{"compound": "La_Hf + V_O complex at the (100)-plane 180° domain wall in Pca2₁ orthorhombic Hf0.5Zr0.5O2", "system": "with the tetragonal pattern reversed and the polar layers in register, cations ordered in planes that alternate along c, charge +1, defect at (0, 0, 0) and (0.25, -0.25, -0.25) of the non-polar parent's cell, 3-fold O site, one defect per 51 Å² of wall, wall moving with oxygen crossing the cation plane", "method": "r2SCAN+rVV10", "remark": "not checked against measurements", "domain-wall motion barrier without the defect, for the same wall area [eV]": 0.112}